DFT results

α-quartz silica, N_O-Fᵢ complex, charge -1, spin 1/2, about C1 symmetry, nucleus: F with 1 Si at 1.72 Å, part of the defect, 2.22 Å from the atom with the most spin by DD-PBE0 on HSE06 geometries → Fermi contact hyperfine constant for ¹⁹F 241 MHz, ¹⁹F axial hyperfine parameter (A∥ − a_iso)/2 139 MHz, integrated spin magnetization in the atom's Voronoi volume 0.067 electrons
a-InGaZnO₄ with OH coverage of 6.9 nm⁻², C atom (bonded to 3 H and N; one of 6 alike) of intact adsorbed SiH(NMe2)3, coverage 0.86 per nm² by PBEsol ΔSCF on r2SCAN+rVV10 geometries (remark: its lab check passed, but had no case like this; one small patch, and a learned potential made the glass; the surface is metastable, as it has a lower form; at best metastable, as a reacted form is lower) → C 1s BE (vs. E_vac of the adsorbate-free surface, one-point calibration to experiment) 290.25 eV
H transfer from adsorbed CH₃NH₂ to the Ni/Si-terminated NiSi(010) surface (unit cell with b < a < c) to give CH₂NH₂* and H* by harmonic transition-state theory on r2SCAN+rVV10//rev-vdW-DF2 (remark: the same calculation in rev-vdW-DF2 missed its lab check on barriers) → base-10 logarithm of the forward reaction rate constant in s⁻¹ at 200 °C -1.3, base-10 logarithm of the forward reaction rate constant in s⁻¹ at 300 °C 1.1, base-10 logarithm of the forward reaction rate constant in s⁻¹ at 400 °C 2.8, log10 of the backward rate constant in site⁻¹ s⁻¹ at 300 °C and unit coverages -3.9, reactive sticking coefficient at 300 °C (log10) -2.1
HZO (Pc), migration of the C interstitial, an ordered alloy, path: the lowest for long-range travel along one line, charge +4 by r²SCAN (remark: a rival form or path lies close; not checked against measurements) → ΔP_min, lowest principal value of the transition-state elastic dipole tensor less the orientational average of the ground-state one (P > 0 for expansion) -10.4 eV, intermediate principal component of the activation elastic dipole, saddle point minus orientation-averaged ground state (positive if it expands the crystal) -8.1 eV, largest eigenvalue of ΔP_ij = P_ij(saddle) − ⟨P_ij(ground state)⟩ averaged over orientations (positive for lattice expansion) 6.0 eV
amorphous InGaZnO_x (In/Ga/Zn molar ratio 1/3/2), O atom (neighbours Ga at 1.87 Å (which has 4 O), Zn at 2.00 Å (5 O), In at 2.12 Å (5 O)), defect-free, quenched sample 1 by LAK ΔSCF on r2SCAN geometries (remark: not checked against measurements; a learned potential made the glass) → ΔE_B(O 1s) with respect to the pristine-film O average -0.10 eV
interstitial H in amorphous In-Zn oxide (In:Zn = 2:1), charge +1, as a hydroxyl whose O is bonded to Zn at 1.98 Å, In at 2.10 Å, with the next O 1.75 Å from H by r²SCAN (remark: a learned potential made the glass; this method's wavenumbers just missed their lab check) → harmonic O-H stretching frequency 3108 cm^-1, bond length d(O-H) 0.996 Å, Bader charge of H 0.63 e
clean (0001) surface of ruthenium, MoOF4 adsorbed, 1.01 nm² cell by transition-state theory on rev-vdW-DF2//r2SCAN+rVV10 (remark: this method missed its lab check on desorption; the adsorbed molecule has a nearly broken bond) → Arrhenius E_des for intact molecular desorption at 250 °C 1.74 eV, log10(k_des/s⁻¹) for molecular desorption at 150 °C -3.2, log10(k_des/s⁻¹) for molecular desorption at 250 °C 0.8, log10(k_des/s⁻¹) for molecular desorption at 350 °C 3.5, log10(k_des/s⁻¹) for molecular desorption at 450 °C 5.4
barium titanate (P4mm), tetragonal perovskite structure, in tension along [100], other stresses relaxed by r²SCAN (remark: in r2SCAN the structure is unstable, or nearly so, even before it's strained) → dilatation at 15% applied strain in tension 7.1 %, dilatation at 17.5% applied strain in tension 8.6 %, dilatation at 20% applied strain in tension 10.2 %, dilatation at 22.5% applied strain in tension 11.9 %, dilatation at 25% applied strain in tension 13.6 %, dilatation at 27.5% applied strain in tension 15.3 %
tetramethylethylenediamine adsorbed on hydroxylated α-Al2O3(0001), with 15.3 bridging OH per nm², coverage 0.73 per nm², intact by r2SCAN+rVV10 (remark: not checked against measurements) → E_ads (negative for stable adsorption) -1.18 eV
MoO₂ on Si/Mo(110) at an Si precoverage of 16.9 atoms/nm², 1.12 nm² cell by r2SCAN+rVV10//rev-vdW-DF2 (remark: the same calculation in rev-vdW-DF2 missed its lab check on clean surfaces; an adsorbed state may be short-lived) → change in E_ads with respect to the pristine surface (positive = less strongly bound) 1.65 eV
CH on Zn/Ir(111) at an Zn precoverage of 15.5 atoms/nm², 1.03 nm² cell by rev-vdW-DF2 → net charge of the adsorbed species by Bader analysis -0.81 e, ΔΦ_ads 0.03 eV, top harmonic vibrational frequency of the adsorbed species 3047 cm^-1
bare (110) face of RuAl, surface Al atom (bonded to 6 Ru and 3 Al, and to O of the adsorbate; level with the adsorbate-free surface's top heavy atom) beside adsorbed atomic O, coverage 1.00 per nm² by r2SCAN on r2SCAN+rVV10 geometries → ground-state q_Bader(Al) 2.02 e, Bader charge of Al with the core hole (hole charge included) 0.94 e
beryllium (P6₃/mmc), twin-like I3 (T2) stacking fault on (0001) planes by RPBE on r2SCAN geometries (remark: not checked against measurements) → planar fault energy 456 mJ/m²
H-covered Si(001)-2×1, band of the symmetric B-H stretch of BH2 bonded to Ge and Si (one mode per cell) at the reacting site after the step BH3(g) + H* → BH2* + H2(g) (at a surface Ge atom next to Si), 2.4 nm² cell by rev-vdW-DF2 (remark: not checked against measurements; the product may have lower forms) → I_IR per cell (E ⊥ surface) 2.8 km/mol
the reaction O3* → O2* + O* on Rh(111) precovered with 6.0 O per nm², 1.01 nm² cell by harmonic transition-state theory on r2SCAN+rVV10//rev-vdW-DF2 (remark: the same calculation in rev-vdW-DF2 missed its lab check on clean surfaces' barriers; an adsorbed state may be short-lived; it may split as it lands; the slab's lower magnetic state isn't used) → base-10 logarithm of the forward reaction rate constant in s⁻¹ at 200 °C 12.4, base-10 logarithm of the forward reaction rate constant in s⁻¹ at 300 °C 12.5, base-10 logarithm of the forward reaction rate constant in s⁻¹ at 400 °C 12.6
monoclinic hafnium oxide, V_O defect, charge +1, spin 1/2, on the O site with 3 Hf at a mean 2.08 Å, about C1 symmetry, nucleus: Hf with 6 O at 2.03 to 2.22 Å, with the most spin by HSE (remark: hardly checked against measurements for such a metal; the orbital term is left out, and may be large; the isotropic part lacks core polarization) → smallest-magnitude principal value of the ¹⁷⁷Hf hyperfine tensor 128 MHz, intermediate-magnitude principal value of the ¹⁷⁷Hf hyperfine tensor 132 MHz, ¹⁷⁷Hf A-tensor eigenvalue of largest magnitude 167 MHz